## AgAsO3 in C2/m, No. 12
r²SCAN results
net magnetization: 0.00 μ_B/atom

## KLa2NbO6 in P-31m, No. 162
r²SCAN results
net magnetization: 0.00 μ_B/atom

## Mg2ZnS3 in P-3m1, No. 164
r2SCAN+rVV10 results
net magnetization: 0.00 μ_B/atom

## CrTa3O6 in P63/mcm
GGA-PBE results
net magnetization: 0.00 μ_B/atom

## Sn2C8(P2O7) in P-3, No. 147
r2SCAN+rVV10 results
net magnetization: 0.00 μ_B/atom

## Sr2Cd3I10 in C2/m, No. 12
HSE06+D3 results
net magnetization: 0.00 μ_B/atom

## RbCu2O3 in I41/amd, No. 141
r²SCAN results
net magnetization: 0.00 μ_B/atom

## NpB3 in R-3m, No. 166
GGA-PBE results
net magnetization: 0.00 μ_B/atom